HSE06+SOC predicts that HgGeSe in C2/m has a relaxation-time-normalized electrical conductivity of the undoped crystal at room temperature of 74 ×10¹⁸ per Ω m s, a relaxation-time-normalized electrical conductivity of the undoped crystal at 600 K of 76 ×10¹⁸ per Ω m s and a relaxation-time-normalized electrical conductivity of the undoped crystal at 900 K of 78 ×10¹⁸ per Ω m s.